Sm (R-3m): theory against experiment

Lattice constant c. Calculations give 27.65 Å with PBE. Experiment gives 26.2 Å (rhombohedral).

Band gap. Calculations give 0.00 eV with PBE and 0.00 eV with WC. Measurements give 0 eV (α, a metal, no gap).

Lattice constant a. Calculations give 3.801 Å with PBE. In the lab it is 3.629 Å (rhombohedral) and 3.62 Å (α).